First-principles data

glassy InGaZnO$_4$, Ga atom (bonded to 4 O at 1.85 to 1.94 Å), defect-free, melt-quenched sample 1; r²SCAN with semicore states (remark: such values missed their lab check; a learned potential made the glass); ⁷¹Ga quadrupolar coupling constant C_Q: 25.1 MHz
amorphous In-Ga-Zn-O (In:Ga:Zn = 1:3:6), Ga atom (bonded to 4 O; 3.20 Å from the defect) at interstitial H (charge -1; as a hydroxyl; nearest metals Ga at 2.4 Å, Zn at 2.5 Å, Zn at 2.6 Å, Zn at 2.7 Å and Ga at 2.9 Å); r2SCAN (remark: such values missed their lab check; a learned potential made the glass; metals trap two of the electrons, and in HSE06 such forms are almost never as stable as charge +1; includes a lasting rearrangement of the glass); ⁷¹Ga quadrupolar coupling constant C_Q: -14.9 MHz; quadrupole asymmetry parameter η: 0.30